First-principles data

We ran r²SCAN on Ca5Pd2As (I4/mcm) and found that its bulk elastic modulus is 43 GPa.

We ran r²SCAN on PdAuRe2N4 (P-3m1) and found that its net magnetization is 0.00 μB per atom.